DFT (r2SCAN) run on BaSi2B2O8 [No. 147] finished: calculated energy gap = 5.90 eV
r²SCAN+rVV10 run on Rb3Cu3P2 [No. 166] finished: V/N = 25.0 Å3/atom